Q: What does RPBE + harmonic transition-state theory on rescaled r²SCAN geometries and vibrations give for I interstitial migration in iridium oxide (IrO2) [P42/mnm, no. 136] (parallel to [001], where diffusion is fastest) (remark: not checked against measurements; the small cell strains the interstitial, raising its energy; in at least one functional the barrier is too small to resolve; most of the impurity would be trapped at vacancies, so a measured diffusivity would be lower; reaching this path from the most stable site may cost more)?
A: The base-10 logarithm of the diffusivity D (m²/s) at 100 °C is -12.1, the base-10 logarithm of the diffusivity D (m²/s) at 400 °C is -9.8, the base-10 logarithm of the diffusivity D (m²/s) at 800 °C is -8.8, the Arrhenius activation energy Ea of diffusion at 400 °C is 0.38 eV and the base-10 logarithm of the Arrhenius prefactor for diffusion in m²/s at 400 °C is -7.0.

Task: estimate the rev-vdW-DF2//r²SCAN+rVV10 result for the reaction H* + H* → H2(g) (recombinative desorption) at neighbouring atoms of two dimers in one row (Ge-H and Si-H) on hydrogen-covered germanium (001) 2×1 surface (slab model with a 2.56 nm² lateral cell) (remark: not checked against measurements).
Answer: reaction energy including product desorption 1.78 eV, ΔE_rxn (adsorbed products, before desorption) 1.71 eV and E_des (product) 0.08 eV

Q: What does DD-r²SCAN give for B on Ge's site in α-quartz GeO2 [P3121] (net spin 2 μB at charge +1 and 1 μB at charge 0, in a metastable form at charge 0) (remark: the same atoms are lower as another defect; the carrier changes its orbital on the way; a real capture probably passes through an excited state; from an extrapolated curve; such barriers missed their lab check, and real ones can be far lower)?
A: The classical hole trapping barrier from configuration-coordinate potential energy curves, defect charge 0 before capture is 0.01 eV.

Task: estimate the G0W0@ωB97X-D3(BJ)//ωB97X-D3(BJ) result for gaseous Rh(iPr-amd) (name: (N,N'-diisopropylacetamidinato)rhodium) (remark: not checked against measurements; a ground state's spin is unsure; spin-contaminated).
Answer: ionization energy of occupied level 25, counted from the highest, degenerate levels grouped 23.3 eV, ionization energy of occupied level 26, counted from the highest, degenerate levels grouped 23.3 eV, ionization energy of occupied level 27, counted from the highest, degenerate levels grouped 24.8 eV, ionization energy of occupied level 28, counted from the highest, degenerate levels grouped 26.6 eV and ionization energy of occupied level 29, counted from the highest, degenerate levels grouped 28.7 eV